First-principles data

Ga5PtU(0 0 1) in P4/mmm, tetragonal by RPA, on RPBE's structures -> adsorption energy of H in the RPA 0.07 eV